Relaxed structures from a DFT study of a Si vacancy near the interface of SiO2 on 4H-SiC(1-100)

They can include metastable forms and reference structures, such as a clean host or a free molecule. Learned potentials proposed many of the starting structures, and made any amorphous part.

A periodic cell (C80H4O69Si111, net moment 2 μB), relaxed in r2SCAN:
264
Lattice="12.3112 0 0 0 10.0772 0 -0.1149 0.7693 25.09" pbc="T T T"
C 4.607 7.196 0.148
Si 7.625 5.17 0.181
Si 4.531 5.283 0.169
C 7.763 7.075 0.196
C 1.49 7.186 0.23
H 3.037 10.035 0.169
Si 10.748 5.148 0.344
Si 1.48 5.296 0.307
C 10.743 7.04 0.367
C 6.077 4.582 1.049
Si 6.164 7.778 1.047
Si 6.097 2.697 1.134
Si 3.028 2.787 1.12
C 9.152 4.546 1.124
Si 3.056 7.768 1.122
Si 9.184 2.702 1.222
Si 12.294 2.655 1.154
C 12.299 4.541 1.168
C 3.036 4.681 1.179
Si 9.214 7.764 1.191
Si 12.281 7.765 1.177
C 3.043 9.636 1.193
C 12.233 9.643 1.188
C 6.168 9.661 1.155
C 9.192 9.659 1.174
Si 1.498 0.2 2.035
Si 4.593 0.209 2.018
C 1.527 2.092 2.026
C 4.553 2.107 2.002
Si 7.665 0.195 2.086
Si 10.722 0.192 2.092
C 7.633 2.092 2.066
C 10.742 2.087 2.07
C 6.148 7.123 2.848
Si 6.109 5.223 2.871
Si 9.177 5.218 2.91
Si 12.276 5.207 2.94
Si 3.043 5.256 2.942
C 3.052 7.145 2.912
C 9.205 7.115 2.942
C 12.282 7.108 2.937
Si 1.51 2.712 3.81
Si 4.57 2.716 3.796
Si 7.649 2.712 3.827
Si 10.737 2.709 3.833
C 1.504 4.601 3.827
C 4.584 4.607 3.802
C 7.643 4.6 3.798
C 10.72 4.597 3.814
Si 7.662 7.742 3.806
Si 10.743 7.739 3.832
Si 1.509 7.754 3.816
Si 4.602 7.758 3.778
C 1.497 9.642 3.815
C 4.594 9.647 3.8
C 7.667 9.63 3.843
C 10.732 9.628 3.85
Si 3.045 0.19 4.692
Si 6.123 0.193 4.706
Si 9.199 0.189 4.734
Si 12.276 0.191 4.717
C 3.041 2.086 4.695
C 6.111 2.087 4.692
C 9.195 2.087 4.721
C 12.278 2.088 4.706
Si 1.489 5.233 5.596
Si 4.583 5.233 5.581
Si 7.655 5.233 5.583
Si 10.723 5.232 5.595
C 1.502 7.127 5.598
C 4.594 7.13 5.568
C 7.664 7.124 5.585
C 10.737 7.123 5.607
Si 3.037 2.711 6.467
Si 6.119 2.711 6.463
Si 9.198 2.713 6.5
Si 12.269 2.713 6.48
C 3.031 4.602 6.465
C 6.12 4.599 6.465
C 9.191 4.603 6.494
C 12.255 4.602 6.486
Si 3.05 7.748 6.471
Si 6.131 7.749 6.469
Si 12.272 7.75 6.496
Si 9.199 7.75 6.492
C 3.04 9.635 6.471
C 6.13 9.635 6.478
C 9.205 9.64 6.507
C 12.274 9.637 6.493
C 4.584 2.07 7.32
Si 4.585 10.262 7.344
C 1.49 2.086 7.354
C 7.653 2.091 7.372
C 10.744 2.094 7.397
Si 1.501 10.268 7.37
Si 7.663 10.272 7.38
Si 10.745 10.273 7.396
C 6.143 7.124 8.242
Si 3.011 5.238 8.255
Si 6.124 5.239 8.251
Si 9.19 5.236 8.282
Si 12.242 5.232 8.267
C 3.049 7.127 8.258
C 9.2 7.13 8.274
C 12.263 7.125 8.281
C 4.561 4.521 8.943
Si 1.48 2.704 9.124
Si 4.586 2.683 9.088
Si 7.65 2.719 9.149
C 1.464 4.595 9.128
Si 4.617 7.74 9.121
Si 1.505 7.753 9.145
C 4.594 9.635 9.114
Si 10.745 2.718 9.188
C 7.64 4.609 9.152
C 10.718 4.611 9.209
Si 7.666 7.757 9.162
Si 10.725 7.755 9.184
C 1.494 9.636 9.15
C 7.671 9.642 9.156
C 10.752 9.643 9.177
C 3.042 2.041 9.911
C 6.103 2.093 10.009
C 9.192 2.079 10.025
Si 3.054 10.226 10.006
Si 6.123 10.275 10.017
C -0.018 2.105 10.111
Si -0.027 10.277 10.085
Si 9.213 10.274 10.054
Si 1.453 5.25 10.885
Si 7.637 5.262 10.915
C 1.509 7.133 10.922
C 4.663 7.324 10.92
Si 10.725 5.259 11.014
C 7.684 7.147 10.953
C 10.714 7.151 10.993
Si 3.051 2.692 11.602
Si 6.062 2.702 11.784
Si 9.222 2.675 11.795
C 2.87 4.525 11.784
C 9.164 4.554 11.812
Si 3.095 7.7 11.77
Si -0.03 7.768 11.811
C 3.065 9.581 11.794
C 6.143 9.68 11.786
C 9.23 9.685 11.846
Si -0.01 2.76 11.933
C -0.051 4.654 11.934
Si 6.185 7.796 11.862
Si 9.185 7.813 11.885
C -0.018 9.63 11.881
C 6.452 4.471 12.079
C 4.508 2.088 12.611
C 1.614 2.056 12.664
C 7.642 2.091 12.681
C 10.745 2.083 12.72
Si 1.565 10.227 12.693
Si 4.587 10.273 12.664
Si 7.664 10.308 12.692
Si 10.769 10.291 12.796
O 8.914 4.858 13.243
O 3.308 6.932 13.214
O -0.058 7.11 13.314
Si 3.025 5.348 13.433
O 6.388 7.471 13.488
O 8.977 7.532 13.513
Si 0.106 5.513 13.623
H 10.663 2.477 13.743
Si 7.392 4.351 13.682
O 2.116 2.519 13.968
O 7.489 2.729 13.998
Si 3.758 2.784 14.134
H 4.611 9.813 14.068
O 1.596 5.262 14.192
O 1.721 9.709 14.219
O 7.625 9.691 14.205
O 4.04 4.409 14.3
Si 7.667 8.062 14.357
O 10.836 9.821 14.366
O 11.418 5.094 14.817
O 6.846 5.064 14.996
O 4.2 2.087 15.496
O 2.804 7.732 15.731
Si 1.768 8.988 15.661
Si 11.204 9.406 15.893
O 7.675 7.784 15.954
O 0.246 8.504 15.962
Si 11.321 4.677 16.373
Si 6.139 5.159 16.447
O 5.088 6.399 16.402
O 11.024 3.086 16.455
O 9.97 8.677 16.602
O 2.289 10.09 16.743
O 11.542 0.609 16.802
Si 4.007 7.516 16.811
Si 4.193 2.842 16.928
O 5.489 3.778 16.978
O 10.062 5.424 17.046
O 2.952 3.871 17.086
O 4.636 9.02 17.08
O 0.423 4.934 17.169
Si 8.532 8.346 17.255
Si 11.709 2.03 17.473
O 7.34 5.324 17.474
O 0.947 2.426 17.714
Si 3.596 10.14 17.713
Si 1.531 3.935 17.839
O 4.167 1.568 17.938
O 7.785 9.632 17.963
Si 8.805 5.543 18.064
O 3.287 7.082 18.203
O 8.746 7.16 18.376
O 11.044 2.138 18.935
O 8.961 4.365 19.188
O 3.193 9.574 19.18
O 1.823 4.337 19.374
Si 3.349 7.995 19.545
Si 8.032 10.204 19.498
O 9.608 9.797 19.612
O 7.906 1.788 19.782
O 4.83 7.767 20.141
Si 8.586 3.24 20.333
O 11.704 8.147 20.329
Si 11.298 2.147 20.537
O 2.097 7.581 20.454
O 7.026 9.315 20.471
Si 10.688 9.367 20.731
Si 1.215 4.335 20.871
O 0.216 3.072 21.015
O 11.564 10.703 21.04
O 9.921 2.762 21.123
O 0.391 5.728 21.062
Si 0.62 7.335 21.058
Si 6.121 8.065 21.063
O 6.946 6.673 21.234
O 7.798 4.172 21.442
O 2.447 4.144 21.939
O 9.687 8.972 21.93
Si 7.809 5.644 22.16
O 9.249 6.424 22.349
O 5.496 8.34 22.525
O 0.623 7.903 22.559
Si 9.382 7.894 23.06
O 2.937 8.966 23.106
Si 2.746 4.509 23.486
Si 1.405 8.795 23.636
Si 4.475 8.93 23.606
O 4.096 5.422 23.749
O 7.312 5.471 23.708
O 0.768 10.309 23.681
O 4.964 10.497 23.732
O 7.643 0.904 23.853
O 10.492 0.873 23.883
O 1.459 5.423 23.898
O 8.004 8.247 23.895
H 10.69 5.497 24.025
O 10.658 8.131 24.039
Si 6.168 1.122 24.55
Si 11.98 1.041 24.559
Si 9.068 1.21 24.595
O 2.86 3.263 24.563
O 5.957 2.732 24.744
O -0.097 2.661 24.763
O 9.078 2.833 24.81

A periodic cell (C80H4O69Si111, charge -2, net moment 2 μB), relaxed in r2SCAN:
264
Lattice="12.3112 0 0 0 10.0772 0 -0.1149 0.7693 25.09" pbc="T T T"
Si 7.625 5.167 0.187
Si 4.53 5.279 0.175
C 7.762 7.072 0.199
C 1.489 7.185 0.233
C 4.606 7.194 0.151
H 3.036 10.033 0.172
Si 10.746 5.145 0.348
Si 1.477 5.293 0.313
C 10.743 7.037 0.369
C 6.076 4.578 1.046
Si 6.096 2.693 1.14
Si 3.027 2.783 1.125
C 9.152 4.543 1.122
Si 3.055 7.765 1.134
Si 6.163 7.774 1.058
Si 9.183 2.698 1.227
Si 12.292 2.652 1.16
C 12.296 4.538 1.165
C 3.034 4.678 1.177
Si 9.213 7.76 1.199
Si 12.279 7.762 1.187
C 3.042 9.633 1.195
C 12.232 9.64 1.19
C 6.167 9.657 1.158
C 9.191 9.655 1.177
Si 1.498 0.197 2.046
Si 4.591 0.205 2.029
C 1.526 2.089 2.024
C 4.551 2.104 2
Si 7.663 0.192 2.096
Si 10.721 0.189 2.102
C 7.632 2.089 2.065
C 10.74 2.084 2.07
C 6.147 7.119 2.849
Si 6.108 5.219 2.881
Si 9.175 5.215 2.918
Si 12.274 5.203 2.947
C 3.051 7.141 2.913
C 9.204 7.112 2.942
C 12.28 7.105 2.938
Si 3.042 5.251 2.95
Si 1.51 2.711 3.819
Si 4.569 2.713 3.806
Si 7.646 2.71 3.836
Si 10.735 2.707 3.842
C 1.499 4.599 3.821
C 4.583 4.603 3.799
C 7.644 4.598 3.794
C 10.719 4.595 3.813
Si 7.661 7.738 3.819
Si 10.741 7.735 3.843
Si 1.508 7.75 3.828
Si 4.6 7.754 3.792
C 1.496 9.639 3.816
C 4.593 9.643 3.801
C 7.665 9.627 3.844
C 10.73 9.625 3.852
Si 3.045 0.189 4.705
Si 6.12 0.191 4.72
Si 9.196 0.186 4.746
Si 12.276 0.188 4.728
C 3.039 2.083 4.692
C 6.109 2.084 4.69
C 9.193 2.084 4.72
C 12.277 2.085 4.704
Si 1.493 5.227 5.605
Si 4.582 5.224 5.598
Si 7.647 5.226 5.597
Si 10.72 5.227 5.608
C 1.5 7.124 5.596
C 4.593 7.125 5.567
C 7.663 7.12 5.584
C 10.735 7.119 5.607
Si 3.043 2.716 6.479
Si 6.111 2.716 6.477
Si 9.192 2.712 6.511
Si 12.269 2.711 6.489
C 3.021 4.603 6.457
C 6.124 4.6 6.461
C 9.188 4.6 6.493
C 12.254 4.599 6.482
Si 3.05 7.742 6.486
Si 6.129 7.742 6.487
Si 9.195 7.745 6.504
Si 12.273 7.745 6.505
C 3.04 9.631 6.471
C 6.128 9.631 6.478
C 9.202 9.636 6.507
C 12.273 9.634 6.493
C 4.582 2.068 7.323
C 1.489 2.083 7.351
C 7.65 2.088 7.368
C 10.742 2.091 7.393
Si 1.503 10.267 7.378
Si 4.585 10.27 7.359
Si 7.657 10.271 7.392
Si 10.742 10.27 7.403
C 6.142 7.118 8.241
Si 3.06 5.217 8.282
Si 6.072 5.217 8.288
Si 9.172 5.23 8.3
Si 12.248 5.226 8.277
C 3.051 7.122 8.253
C 9.198 7.126 8.273
C 12.264 7.121 8.278
C 4.556 4.563 9.024
Si 1.486 2.706 9.132
Si 4.586 2.755 9.1
C 1.468 4.591 9.124
Si 1.514 7.743 9.147
Si 4.619 7.725 9.139
C 1.495 9.63 9.148
C 4.595 9.63 9.113
Si 7.636 2.726 9.159
Si 10.74 2.718 9.195
C 7.629 4.606 9.151
C 10.718 4.608 9.203
Si 7.657 7.746 9.176
Si 10.724 7.749 9.187
C 7.666 9.639 9.157
C 10.749 9.639 9.174
C 3.043 2.043 9.906
C 6.096 2.104 10.01
C 9.189 2.076 10.019
Si 3.061 10.233 10.006
Si 6.116 10.289 10.029
C -0.021 2.101 10.104
Si -0.026 10.275 10.082
Si 9.206 10.274 10.056
Si 1.478 5.234 10.893
C 1.514 7.126 10.918
C 4.668 7.295 10.916
Si 7.588 5.222 10.952
Si 10.721 5.253 11.019
C 7.689 7.136 10.952
C 10.718 7.149 10.987
Si 3.053 2.709 11.598
Si 9.206 2.686 11.793
Si 6.069 2.794 11.784
C 2.88 4.521 11.786
C 9.172 4.563 11.789
Si 3.114 7.683 11.762
Si -0.025 7.761 11.799
C 3.067 9.573 11.79
C 6.146 9.665 11.788
C 9.228 9.681 11.845
Si -0.008 2.759 11.93
C -0.049 4.653 11.925
Si 6.174 7.76 11.853
Si 9.177 7.806 11.872
C -0.019 9.624 11.875
C 6.356 4.554 12.084
C 4.512 2.089 12.6
Si 4.593 10.282 12.649
C 1.611 2.041 12.652
C 7.626 2.088 12.67
C 10.741 2.082 12.71
Si 1.57 10.225 12.675
Si 7.653 10.32 12.69
Si 10.764 10.292 12.779
O 8.903 4.862 13.222
O 3.295 6.934 13.222
O -0.06 7.11 13.309
Si 3.038 5.333 13.407
O 6.385 7.483 13.498
O 8.986 7.537 13.512
Si 7.336 4.38 13.597
Si 0.122 5.51 13.603
H 10.655 2.477 13.732
O 2.108 2.501 13.964
O 7.468 2.757 13.978
Si 3.754 2.78 14.109
H 4.604 9.815 14.055
O 1.602 5.273 14.193
O 1.708 9.7 14.211
O 7.638 9.695 14.211
O 4.013 4.399 14.339
Si 7.669 8.066 14.338
O 10.841 9.825 14.364
O 11.431 5.103 14.815
O 6.88 5.067 14.987
O 4.176 2.073 15.487
Si 1.768 8.984 15.643
O 2.801 7.728 15.738
O 7.683 7.787 15.947
Si 11.209 9.41 15.88
O 0.248 8.506 15.976
Si 11.328 4.684 16.357
Si 6.152 5.149 16.406
O 5.097 6.393 16.407
O 11.03 3.092 16.458
O 9.981 8.688 16.617
O 2.291 10.085 16.734
O 11.545 0.61 16.805
Si 4.015 7.509 16.797
Si 4.198 2.841 16.9
O 5.495 3.772 16.959
O 10.071 5.424 17.049
O 2.962 3.872 17.105
O 4.643 9.014 17.079
O 0.422 4.934 17.179
Si 8.533 8.346 17.236
Si 11.714 2.032 17.464
O 7.331 5.317 17.476
O 0.95 2.427 17.725
Si 3.602 10.144 17.69
Si 1.536 3.937 17.835
O 4.175 1.569 17.926
Si 8.798 5.544 18.043
O 7.788 9.63 17.965
O 3.297 7.08 18.201
O 8.743 7.161 18.368
O 11.047 2.139 18.932
O 8.96 4.37 19.181
O 3.199 9.582 19.166
O 1.821 4.34 19.378
Si 3.353 8.005 19.529
Si 8.031 10.205 19.491
O 9.608 9.808 19.62
O 7.903 1.791 19.779
O 4.828 7.778 20.145
Si 8.585 3.247 20.321
O 11.708 8.158 20.332
O 2.099 7.595 20.445
Si 11.296 2.154 20.53
O 7.028 9.319 20.476
Si 10.689 9.375 20.735
Si 1.214 4.342 20.87
O 0.209 3.083 21.019
O 11.564 10.712 21.042
O 9.918 2.767 21.116
O 0.395 5.739 21.061
Si 0.627 7.346 21.056
Si 6.118 8.071 21.065
O 6.94 6.676 21.235
O 7.796 4.177 21.436
O 2.444 4.148 21.942
O 9.691 8.974 21.933
Si 7.809 5.648 22.158
O 9.249 6.429 22.337
O 5.494 8.343 22.527
O 0.631 7.91 22.557
Si 9.383 7.894 23.063
O 2.938 8.97 23.11
Si 2.743 4.513 23.492
Si 1.407 8.795 23.647
Si 4.475 8.929 23.616
O 4.094 5.424 23.747
O 7.317 5.472 23.705
O 0.765 10.308 23.682
O 4.968 10.496 23.732
O 7.644 0.9 23.856
O 10.49 0.87 23.886
O 1.456 5.428 23.897
O 8.005 8.241 23.892
H 10.686 5.504 24.025
O 10.66 8.127 24.038
Si 11.978 1.038 24.568
Si 6.17 1.118 24.56
Si 9.067 1.206 24.605
O 2.857 3.263 24.561
O 5.958 2.729 24.743
O -0.1 2.658 24.762
O 9.077 2.829 24.81

A periodic cell (C80H4O69Si111, charge -1, net moment 1 μB), relaxed in r2SCAN:
264
Lattice="12.3112 0 0 0 10.0772 0 -0.1149 0.7693 25.09" pbc="T T T"
C 4.609 7.203 0.144
Si 7.626 5.173 0.182
Si 4.531 5.288 0.17
C 7.764 7.08 0.195
C 1.491 7.194 0.229
H 3.04 10.046 0.171
Si 1.481 5.303 0.31
Si 10.748 5.154 0.353
C 10.744 7.046 0.368
C 6.077 4.588 1.048
Si 6.098 2.704 1.141
Si 3.03 2.795 1.126
C 9.151 4.552 1.13
Si 3.058 7.776 1.124
Si 6.166 7.784 1.051
Si 9.185 2.708 1.231
Si 12.297 2.662 1.161
C 12.302 4.548 1.17
C 3.036 4.689 1.18
Si 9.214 7.77 1.196
Si 12.282 7.772 1.181
C 3.046 9.645 1.194
C 6.17 9.667 1.158
C 9.193 9.665 1.179
C 12.236 9.651 1.192
Si 1.502 0.209 2.043
Si 4.595 0.218 2.025
C 1.532 2.101 2.032
C 4.554 2.116 2.007
Si 7.665 0.202 2.095
Si 10.724 0.198 2.099
C 7.633 2.099 2.072
C 10.744 2.093 2.072
C 6.148 7.131 2.848
Si 6.109 5.232 2.878
Si 9.175 5.225 2.922
Si 12.28 5.215 2.947
Si 3.045 5.266 2.947
C 9.204 7.122 2.944
C 12.283 7.116 2.937
C 3.054 7.154 2.911
Si 1.516 2.723 3.823
Si 4.574 2.728 3.807
Si 7.649 2.72 3.84
Si 10.74 2.717 3.839
C 1.508 4.612 3.834
C 4.584 4.618 3.804
C 7.637 4.609 3.81
C 10.725 4.605 3.811
Si 7.662 7.75 3.815
Si 10.744 7.746 3.838
Si 1.511 7.764 3.82
Si 4.603 7.769 3.783
C 7.666 9.638 3.848
C 1.502 9.652 3.819
C 4.597 9.658 3.803
C 10.734 9.635 3.853
Si 3.051 0.206 4.704
Si 6.123 0.205 4.72
Si 9.2 0.195 4.743
Si 12.28 0.199 4.724
C 3.05 2.1 4.708
C 6.11 2.1 4.704
C 9.198 2.092 4.721
C 12.283 2.097 4.708
Si 1.495 5.244 5.612
Si 4.581 5.246 5.589
Si 7.644 5.24 5.607
Si 10.725 5.237 5.596
C 1.504 7.14 5.596
C 4.593 7.144 5.565
C 7.66 7.133 5.588
C 10.737 7.129 5.606
Si 3.05 2.729 6.492
Si 6.123 2.726 6.487
Si 9.201 2.717 6.506
Si 12.273 2.722 6.487
C 3.04 4.616 6.48
C 6.096 4.613 6.493
C 9.197 4.607 6.479
C 12.256 4.611 6.49
Si 3.051 7.77 6.472
Si 6.127 7.763 6.479
Si 9.197 7.754 6.501
Si 12.272 7.757 6.5
C 9.207 9.642 6.509
C 12.279 9.645 6.494
C 3.052 9.661 6.479
C 6.125 9.652 6.487
C 1.497 2.099 7.355
C 4.597 2.126 7.378
C 7.66 2.086 7.368
C 10.751 2.097 7.394
Si 1.506 10.284 7.373
Si 4.594 10.293 7.381
Si 7.665 10.272 7.393
Si 10.747 10.275 7.401
C 3.039 7.148 8.24
C 6.135 7.136 8.239
Si 9.185 5.233 8.276
Si 12.237 5.237 8.282
Si 3.023 5.257 8.263
Si 6.095 5.25 8.287
C 9.194 7.128 8.272
C 12.261 7.131 8.278
Si 1.494 2.718 9.129
C 1.469 4.608 9.125
C 7.648 4.59 9.077
Si 4.603 7.738 9.126
Si 1.502 7.769 9.14
C 4.605 9.636 9.137
C 1.504 9.653 9.146
Si 7.653 2.713 9.153
Si 10.75 2.717 9.191
Si 4.626 2.768 9.169
C 10.707 4.606 9.213
Si 7.654 7.739 9.178
Si 10.718 7.748 9.187
C 7.668 9.638 9.165
C 10.758 9.638 9.174
C 4.53 4.704 9.263
C 3.06 2.074 9.913
C 9.208 2.067 10.018
Si 3.068 10.26 10.003
Si 6.13 10.31 10.048
C -0.003 2.108 10.102
C 6.137 2.143 10.085
Si -0.021 10.283 10.079
Si 9.215 10.261 10.054
C 4.261 5.384 10.656
C 4.57 6.93 10.845
Si 7.536 5.107 10.878
Si 1.478 5.265 10.883
C 7.648 7.068 10.944
C 1.497 7.151 10.913
Si 10.678 5.238 11.037
C 10.703 7.132 10.987
Si 3.119 2.783 11.585
C 3.165 4.718 11.574
Si 3.104 7.718 11.725
Si 9.248 2.64 11.799
C 9.086 4.508 11.814
Si 6.125 7.674 11.831
Si -0.04 7.769 11.8
C 3.102 9.596 11.773
C 6.117 9.598 11.773
C 9.234 9.635 11.833
Si 0.02 2.764 11.921
C -0.04 4.652 11.902
Si 9.158 7.759 11.862
C -0.002 9.634 11.871
Si 6.223 2.975 11.971
C 1.679 2.111 12.627
C 4.569 2.174 12.59
Si 4.622 10.338 12.635
C 7.744 2.007 12.725
C 10.789 2.066 12.704
Si 7.656 10.239 12.668
Si 1.599 10.256 12.659
Si 10.773 10.275 12.773
O 8.623 4.834 13.187
O 3.318 7.006 13.204
Si 3.087 5.399 13.338
O 12.246 7.104 13.304
O 6.364 7.359 13.468
O 8.978 7.472 13.493
Si 0.123 5.502 13.572
H 10.673 2.447 13.728
Si 7.268 4.02 13.799
O 2.156 2.543 13.961
O 7.834 2.479 14.136
Si 3.799 2.83 14.115
O 1.64 5.25 14.053
H 4.607 9.908 14.052
O 7.594 9.595 14.173
O 1.729 9.737 14.194
O 4.05 4.464 14.264
Si 7.649 7.97 14.321
O 10.838 9.816 14.35
O 11.457 5.063 14.785
O 6.887 4.878 15.122
O 4.256 2.158 15.492
Si 1.773 8.992 15.62
O 2.804 7.732 15.715
O 7.684 7.721 15.934
O 0.255 8.502 15.931
Si 11.207 9.396 15.866
Si 11.298 4.651 16.336
O 11.017 3.058 16.433
O 5.093 6.386 16.388
Si 6.128 5.129 16.512
O 9.976 8.657 16.571
O 2.283 10.089 16.716
O 11.536 0.583 16.807
Si 4.009 7.504 16.789
Si 4.165 2.854 16.945
O 10.012 5.38 16.983
O 5.437 3.801 17.131
O 2.902 3.863 17.062
O 4.628 9.011 17.075
O 0.378 4.922 17.173
Si 8.54 8.315 17.217
Si 11.691 2.011 17.463
O 7.288 5.358 17.582
O 0.922 2.416 17.732
Si 3.578 10.129 17.695
Si 1.496 3.929 17.833
O 4.125 1.561 17.93
O 7.795 9.602 17.94
Si 8.8 5.533 18.054
O 3.288 7.064 18.185
O 8.796 7.152 18.359
O 11.019 2.127 18.926
O 8.993 4.351 19.176
O 3.171 9.556 19.161
O 1.805 4.341 19.368
Si 3.344 7.979 19.524
Si 8.034 10.188 19.469
O 9.608 9.787 19.603
O 7.91 1.777 19.759
O 4.824 7.763 20.129
Si 8.59 3.232 20.316
O 11.705 8.14 20.327
O 2.096 7.56 20.442
O 7.024 9.307 20.449
Si 11.289 2.139 20.524
Si 10.687 9.36 20.724
Si 1.205 4.332 20.867
O 0.206 3.068 21.003
O 11.565 10.696 21.028
O 9.914 2.746 21.122
O 0.382 5.725 21.071
Si 0.621 7.331 21.057
Si 6.115 8.063 21.05
O 6.939 6.671 21.234
O 7.801 4.174 21.424
O 2.436 4.142 21.94
O 9.689 8.972 21.927
Si 7.81 5.642 22.153
O 9.248 6.428 22.339
O 5.489 8.351 22.51
O 0.632 7.911 22.553
Si 9.381 7.895 23.059
O 2.938 8.979 23.106
Si 2.742 4.514 23.488
Si 1.407 8.802 23.637
Si 4.478 8.937 23.604
O 4.093 5.427 23.747
O 7.319 5.47 23.704
O 0.765 10.314 23.68
O 4.971 10.502 23.731
O 7.647 0.91 23.857
O 10.493 0.88 23.888
O 1.457 5.431 23.898
O 8.003 8.248 23.89
H 10.685 5.504 24.033
O 10.657 8.131 24.037
Si 11.982 1.048 24.566
Si 6.172 1.128 24.557
Si 9.07 1.217 24.603
O 2.859 3.27 24.565
O 5.959 2.737 24.747
O -0.092 2.667 24.767
O 9.078 2.839 24.816
